Calculated properties

According to r²SCAN+rVV10, a full inhibitor layer of (dimethylamino)trimethylsilane (bound by SiMe3(NMe2) → SiC3H9* + C2H6N*) on bare amorphous HfO2 (1.19 nm² cell, 0.8 molecules per nm²) (remark: one more molecule would fit; one patch of a glass that a learned potential made; sensitive to the site) has a highest occupied state of the slab referenced to the vacuum level of -4.65 eV and a conduction band minimum of the slab relative to vacuum of -1.76 eV.
At the r²SCAN+rVV10 level, the etch step CCl4(g) → CCl3 (near the surface, with no covalent bond to it) + Cl (on 1 Si), where the CCl3 is held as a cation (CCl4 breaking its C-Cl bond) on bare β-Si3N4(0001) (1.50 nm² cell) (remark: the surface is metastable, as it has a lower form) shows a position of the slab's highest filled level prior to reaction, with the vacuum level set to zero of -6.21 eV, a lowest unoccupied orbital energy of the initial slab on the absolute vacuum scale of -3.34 eV and a dipole change Δμ per cell along the outward surface normal (adsorbed-product state minus starting surface) of 0.60 e Å.
According to r²SCAN+rVV10, the etch step (*GeF)(*Si)2SiF + HF(g) → (*GeF)(*Si)SiF2 + *SiH (HF breaking the Si-Si back bond) on Si0.5Ge0.5(100)-(2×1), with one F on each dimer atom (at the Si that starts bonded to F at 1.60, Si at 2.35, Si at 2.36 and Ge at 2.47 Å, whose 2.36 Å bond breaks, 1.22 nm² cell) (remark: its k-points omit Γ, so the gap may be too wide; one random arrangement of the alloy) has a position of the slab's highest filled level prior to reaction, with the vacuum level set to zero of -7.05 eV and a lowest unoccupied orbital energy of the initial slab on the absolute vacuum scale of -5.64 eV.
According to r²SCAN+rVV10, the etch step (*Si)3Si(OH) + H2O(g) → (*Si)2Si(OH)2 + *SiH (H2O breaking the Si-Si back bond) on Si(111), with one H on each top Si atom (1.15 nm² cell) (remark: its k-points omit Γ, so the gap may be too wide) has a position of the slab's highest filled level prior to reaction, with the vacuum level set to zero of -4.98 eV and a lowest unoccupied orbital energy of the initial slab on the absolute vacuum scale of -3.56 eV.
According to r²SCAN+rVV10, the etch step (*O)2SiF2 + COF2(g) → (*O)SiF3 + *OCOF (COF2 breaking the Si-O back bond; once the site has reacted with 1 HF) on α-cristobalite SiO2(101) with 4.9 single silanols per nm² (1.63 nm² cell) has a position of the slab's highest filled level prior to reaction, with the vacuum level set to zero of -8.20 eV, a lowest unoccupied orbital energy of the initial slab on the absolute vacuum scale of -1.59 eV and an out-of-plane dipole change per cell at the transition state (relative to the surface before reaction, positive outwards) of -0.02 e Å.
According to HSE06//r²SCAN+rVV10, hydroxylated α-Al2O3(0001), with 15.3 bridging OH per nm² (1.37 nm² cell) has an E_VBM − E_vac of the slab of -6.32 eV and a conduction band minimum of the slab relative to vacuum of -0.63 eV.
At the HSE06//r²SCAN+rVV10 level, originally adsorbate-free Ge(100) with buckled dimer rows in p(2×2) order, with 1.6 F nm⁻² added by adsorption (1.28 nm² slab cell) (remark: r2SCAN+rVV10 missed its lab check on level shifts) shows an E_VBM − E_vac of the slab of -5.69 eV and a conduction band minimum of the slab relative to vacuum of -4.84 eV.